Calculated properties

When an O atom (bonded to 1 In, 1 Ga and 1 Zn; 1.66 Å from the defect) at interstitial H (charge -1; as a hydroxyl; nearest metals Ga at 2.5 Å, Zn at 2.5 Å, In at 2.6 Å, In at 2.6 Å and Zn at 3.3 Å) in amorphous InGaZnO4 cooled from the melt at 3 K/ps is calculated with HSE06 on r²SCAN geometries (remark: such values missed their lab check; a learned potential made the glass; it may ionize in a larger cell; metals trap two of the electrons, and in HSE06 such forms are almost never as stable as charge +1), the nuclear quadrupole coupling constant C_Q of ¹⁷O is 4.72 MHz.